{"formula": "F-for-O substitution at the (010)-plane 180° ferroelectric domain wall in o-phase (Pca2_1) Hf0.5Zr0.5O2", "case": "with the tetragonal pattern reversed and the polar layers in register, which is locally Pbca, cations ordered in planes that alternate along c, charge +1, defect at (0.25, 0.75, 0.25) of the non-polar parent's cell, 3-fold O site, one defect per 53 Å² of wall", "xc": "r2SCAN+rVV10", "shortest bond distance around F at the energetically preferred domain-wall site [Å]": 2.15, "Bader charge of F at its most stable site at the domain wall [e]": -0.82, "shortest bond distance around F in the more stable domain [Å]": 2.14, "net atomic charge of F from Bader analysis, preferred domain [e]": -0.82}
{"formula": "reactant complex of the gas-phase silylation Ti(N(CH3)2)4 + SiH4 → Ti(N(CH3)2)3(SiH3) + HN(CH3)2", "case": "singlet state", "xc": "PW6B95-D3(BJ)//ωB97X-D3(BJ)", "remark": "not checked against measurements", "ΔH(298 K) relative to separated reactants [kJ mol⁻¹]": -13.9}
{"formula": "the Σ9 (111)/(-1-15)[1-10] asymmetric tilt grain boundary in rock-salt TaC", "xc": "r2SCAN + Landauer transport", "remark": "this method missed its lab check on pure metals' clean boundaries; may not be converged", "RA product [fΩ m²]": 2.62, "mean electron reflectance with the (111) grain as the incident side [%]": 75.3, "mean electron reflectance with the (-1-15) grain as the incident side [%]": 72.3, "ballistic Landauer conductance per unit area [×10¹⁵ S/m²]": 0.2820}
{"formula": "amorphous indium-gallium oxide (1:2 In:Ga)", "case": "In atom (bonded to 6 O; 2.69 Å from the defect) at interstitial H (charge -1; as H on metal; nearest metals Ga at 1.8 Å, In at 1.9 Å, In at 2.7 Å, Ga at 2.9 Å and Ga at 3.4 Å)", "xc": "LAK on r2SCAN geometries", "remark": "such values missed their lab check, which had only other elements; a learned potential made the glass; usually not the lowest form at this charge", "C_Q (e²qQ/h) of ¹¹⁵In [MHz]": 184}